First-principles data

Ag2Cu in P4/mmm, neutral Ag-on-Cu antisite, 24-atom cell, Ag-rich by r²SCAN+D3(BJ) => defect formation energy 0.2 eV
Sn3RhLa in I4mm, no. 107, neutral vacancy on the Sn sublattice (VSn) (9-fold site), 25-atom simulation cell, with respect to the elemental phases by DFT-PBEsol => defect formation energy 1.8 eV